Simulation summary

- excess fluorine atom in a-W2C, mean across supercells, equilibrium occupancy θ = 0.5 at the most stable site, ideal F2 gas: PBEsol on rescaled r2SCAN geometries (remark: not checked against measurements; the glass itself settled at a site, which makes this unsure; a most stable site has a host atom moved to another place, and a lower one may have been missed; the search's rougher settings may have chosen the wrong site or path; a learned potential made the glass) log10 of the gas pressure in bar at 25 °C -50.6, log10 of the gas pressure in bar at 100 °C -38.7, log10 of the gas pressure in bar at 400 °C -17.7